## gaseous GeF(OH)2, name: fluorodihydroxogermanium
ωB97X-D3(BJ) results
Hirshfeld atomic charge of Ge: 0.52 e
Hirshfeld atomic charge of F: -0.26 e
Hirshfeld charge on each OH ligand: -0.13 e
Hirshfeld spin population on the Ge atom: 0.64
Hirshfeld spin population on the F atom: 0.09
Hirshfeld spin density on each hydroxide ligand: 0.14

## gaseous GeMe2I2, name: diiododimethylgermane
ωB97X-D3(BJ) results
Hirshfeld atomic charge of Ge: 0.33 e
Hirshfeld group charge of each methyl ligand: -0.05 e
Hirshfeld charge q(I) per atom: -0.12 e